Computed values

ordered Mg0.5Cd0.5Se (space group P6_3mc, hexagonal), (10-10) slab, 11.2 Å film; PBE; electron affinity χ: 4.55 eV
red HgI2, isolated sheet, 5 layers; HSE06@PBE; electron affinity χ: 4.39 eV
SnGe2SeTe2 (space group P3m1, trigonal), (11-20) slab, 4.2 Å film; PBE; electron affinity χ: 3.94 eV
SnGeSTe (space group Cm, monoclinic), (010) slab, 8.4 Å film; r2SCAN; electron affinity χ: 3.91 eV
ordered Mg0.75Zn0.25O (space group R-3m, rhombohedral), (11-20) slab, 4.5 Å film; PBEsol; electron affinity χ: 3.65 eV
β-BaZn2As2 (space group I4/mmm, tetragonal), (101) slab, 11.7 Å film; PBEsol; electron affinity χ: 4.11 eV
ordered GeS1.5Se0.5, Te atom occupying a S lattice site (Te_S) (site 2 of 3) in a sheet, 1 in 18; PBE (remark: doubtful); electron affinity χ: 5.81 eV
sinoite (Si2N2O), (110) slab, 18.8 Å film; PBE; electron affinity χ: 2.98 eV
B4PN3, sheet; LDA; electron affinity χ: 2.76 eV
ordered Ga0.5Al0.5Sb (space group Pmc2_1, orthorhombic), (010) slab, 22.5 Å film; PBE; electron affinity χ: 3.79 eV
AlAs, (110) slab, 18.2 Å film; MS2; electron affinity χ: 4.34 eV [experiment: AlAs (zincblende, F-43m): electron affinity 3.5 eV (298 K)]
AgCuS (space group Cmcm), (010) surface, 6.8 Å film; PBE+D3(BJ); electron affinity χ: 4.19 eV
double perovskite MgLa2TiO6, (010) slab, 8.5 Å film; PBE; electron affinity χ: 2.72 eV
2H-SnS2, isolated sheet, 1 layer; PBE+D3; electron affinity χ: 5.38 eV [experiment: SnS2 (P-3m1): electron affinity 4.16 eV (single crystal, 300 K, slight surface contamination, possible band bending, XPS and IPES)]
SiCO4 (space group C2221), (110) surface, 9.0 Å film; HSE06; electron affinity χ: 3.74 eV
Cd3ZnS2Se2 (space group Cm, monoclinic), (010) slab, 8.4 Å film; PBE; electron affinity χ: 4.26 eV
NaNbO3, (10-11)-oriented film, about 9 Å thick, with Se for the outermost O; HSE06@PBE; electron affinity χ: 3.06 eV
RbSO2F (space group P2_1/m, monoclinic), (001) slab, 13.6 Å film; PBE0@PBE; electron affinity χ: 1.27 eV
InAlPSb (space group R3m, rhombohedral), (11-20) slab, 8.5 Å film; r2SCAN; electron affinity χ: 3.92 eV
TiSnO4 (space group I-4m2), (100) surface, 7.8 Å film; PBE; electron affinity χ: 4.47 eV
α-cristobalite SiO2, (001) slab, 7.1 Å film; LDA; electron affinity χ: 4.91 eV [experiment: SiO2 (phase not stated): electron affinity 0.9 eV]
GaN, (10-10)-oriented film, about 14 Å thick, with In for the outermost Ga; r2SCAN; electron affinity χ: 4.03 eV
W2MoS5Se, Bi atom occupying a S lattice site (Bi_S) (site 4 of 5) in a sheet, 1 in 15; WC (remark: doubtful); electron affinity χ: 5.66 eV
1T-HfSe2 (space group P-3m1), sheet, 4 layers; HSE06@PBE; electron affinity χ: 4.74 eV